yttrium aluminum scandium nitride (YAlSc4N6) in Cm by PET-OMat-S (machine-learned potential) => E_form -1.73 eV per atom
intermetallic CaMg9Co2 in P6/mmm by DFT (LDA) (remark: doubtful: it includes the strain energy of another functional's geometry) => E_form 0.16 eV per atom